Simulation summary

We ran r2SCAN on Au2ZnSb [C2/m] and found that its Au 5d PDOS at EF (states/eV/Au atom) is 0.089, its Zn 3d PDOS at EF (states/eV/Zn atom) is 0.008, its Sb 5s PDOS at EF (states/eV/Sb atom) is 0.034 and its Sb 5p PDOS at EF (states/eV/Sb atom) is 0.61.
We ran r2SCAN on Mn2Zn [#63] and found that its Mn 3d PDOS at EF (states/eV/Mn atom) is 0.59 and its Zn 3d PDOS at EF (states/eV/Zn atom) is 0.015.
We ran r2SCAN on Ir2MgRhSc4 [#166] and found that its Sc 3d PDOS at EF (states/eV/Sc atom) is 0.28, its Rh 4d PDOS at EF (states/eV/Rh atom) is 0.087 and its Ir 5d PDOS at EF (states/eV/Ir atom) is 0.10.
When AlGaLa2Ni4 [#164] is calculated with r2SCAN, the La 5d PDOS at EF (states/eV/La atom) is 0.71, the La 4f PDOS at EF (states/eV/La atom) is 0.094, the Ni 3d PDOS at EF (states/eV/Ni atom) is 0.49, the Ga 4s PDOS at EF (states/eV/Ga atom) is 0.037, the Ga 4p PDOS at EF (states/eV/Ga atom) is 0.55 and the Al 3p PDOS at EF (states/eV/Al atom) is 0.65.
When Ni2Zn20Zr [#227] is calculated with r2SCAN, the Zr 4d PDOS at EF (states/eV/Zr atom) is 1.37, the Ni 3d PDOS at EF (states/eV/Ni atom) is 0.47 and the Zn 3d PDOS at EF (states/eV/Zn atom) is 0.007.
We ran r2SCAN on Cu2LaScSi2 [#164] and found that its La 5d PDOS at EF (states/eV/La atom) is 0.66, its La 4f PDOS at EF (states/eV/La atom) is 0.040, its Sc 3d PDOS at EF (states/eV/Sc atom) is 0.56, its Cu 3d PDOS at EF (states/eV/Cu atom) is 0.11 and its Si 3p PDOS at EF (states/eV/Si atom) is 0.18.
We ran r2SCAN on Al3La4O10 [#139] and found that its La 5d PDOS at EF (states/eV/La atom) is 0.36, its La 4f PDOS at EF (states/eV/La atom) is 0.17, its Al 3p PDOS at EF (states/eV/Al atom) is 0.001 and its O 2p PDOS at EF (states/eV/O atom) is 0.022.
When CaLaMg2In2 [P-3m1] is calculated with r2SCAN, the Ca 3d PDOS at EF (states/eV/Ca atom) is 0.44, the La 5d PDOS at EF (states/eV/La atom) is 0.71, the La 4f PDOS at EF (states/eV/La atom) is 0.090, the In 5s PDOS at EF (states/eV/In atom) is 0.015 and the In 5p PDOS at EF (states/eV/In atom) is 0.62.